Zr2SnSSe5 (Cm), -0.8% biaxial strain in the (001) plane; HSE06+D3(BJ); computed band gap: 0.66 eV
C10F8 (P2_1/c, monoclinic), at 1.5 GPa; vdW-DF3-opt1; computed band gap: 2.94 eV
BaCaNH (P6_3mc, hexagonal), +2.4% uniaxial strain along [0001], other dimensions held; r2SCAN; computed band gap: 2.05 eV
Ni4Au2Ag3 (C2/m, monoclinic); PBEsol; computed band gap: 0.00 eV
ZrMn2Pd9 (P4/mmm, tetragonal), +2.4% uniaxial strain along [100]; PBEsol+SOC; computed band gap: 0.00 eV
Mg3HgZnS5 (R3m, rhombohedral), on the lattice of Cd3HgZnS5; GW (G₀W₀@r²SCAN); computed band gap: 2.21 eV
Bi3Se3O2 (I4/mmm, tetragonal); GAM; computed band gap: 0.44 eV
Al5P2As3 (I-4m2, tetragonal), at 4 GPa; HSE06; computed band gap: 2.06 eV
MgLa2Co2 (Cmmm, orthorhombic), +2.4% uniaxial strain along [001], other dimensions held; PBEsol; computed band gap: 0.00 eV
SnSi3CGe3 (P3m1); r2SCAN; computed band gap: 0.00 eV
CdZnTe2 (R3m, rhombohedral), -1% biaxial strain in the (0001) plane; vdW-DF-cx+U; computed band gap: 0.83 eV
Sr2MgSO6 (Fm-3m, cubic); HSE06@PBE; computed band gap: 4.21 eV
Cu2GeTe3 (Imm2, orthorhombic), +1% uniaxial strain along [001]; HSE06; computed band gap: 0.00 eV
TlInZn2Bi2 (Cm, monoclinic); HSE06; computed band gap: 0.00 eV
LaOs2Zn2C (P4/mmm, tetragonal); r²SCAN+SOC; computed band gap: 0.00 eV
TaCoCu2 (Pmmn, orthorhombic); r2SCAN; computed band gap: 0.00 eV